Calculated properties

r2SCAN+rVV10 run on Co2FeAl (111) (Fm-3m) with a Ti5Al2C3 (0001) (R-3m) overlayer finished: work of separation = 4.53 J/m², shortest distance across = 2.34 Å, contact potential = 0.323 eV
r2SCAN+rVV10 run on Cu2HgSiTe4 (001) (I-42m) with a Ti2C (100) (Fd-3m) overlayer (remark: this method failed a lab check: work of separation) finished: work of separation = 1.82 J/m²
r2SCAN+rVV10 run on Pb (111)/orthorhombic perovskite-type LaScO3 (001) interface (remark: this method failed a lab check: a work of adhesion's change between two substrates) finished: work of separation = 0.580 J/m², work of adhesion (at most twice the metal's surface energy) = 0.581 J/m², contact angle = 75.6 degrees
r2SCAN+rVV10 with HSE06 band edges run on ScVO4 (110) (I41/amd) covered by PtO2 (110) (Pnnm) finished: valence offset (film less substrate) = 1.29 eV, conduction offset (film less substrate) = -0.741 eV
r2SCAN+rVV10 run on Im-3 IrAs3(100) on Pm-3m BaZrO3(100) finished: work of separation = 0.871 J/m², shortest distance across = 1.82 Å, interface dipole = 2.71 eV
r2SCAN+rVV10 run on HfO2 (111) (Fm-3m) with a BaI2 (001) (Pnma) overlayer, fit 2 finished: work of separation = 0.484 J/m², shortest distance across = 2.55 Å, interface dipole = -0.302 eV
r2SCAN+rVV10 run on R-3 ZnGeO3(0001) on R-3c Ga2O3(0001) finished: work of separation = 2.04 J/m², shortest distance across = 2.14 Å, interface dipole = -0.568 eV
r2SCAN+rVV10 run on P63mc BeO(0001)A on Pnma SnSe(100) finished: work of separation = 0.535 J/m², shortest distance across = 2.18 Å, interface dipole = -1.07 eV